Within r2SCAN, tetragonal ScHf2Cu3 in #123 (in the unit cell of ScHf2Rh3) is found to have a ρλ figure of merit for c-axis transport of 10.92 10⁻¹⁶ Ω m².